Simulation summary

1. AgCu$_{2}$PSe$_{4}$ [#121]: DFT (r2SCAN) (remark: without LO-TO splitting) highest Γ-point phonon frequency 365 cm-1
2. ScVSbO$_{6}$ [#15], evaluated at temperature T = 300 K: r2SCAN+U κ$_{lat}$ (a axis) 7.2 W/mK, κ$_{ph}$ ∥ b 6.1 W/mK, lattice thermal conductivity along the c axis 5.4 W/mK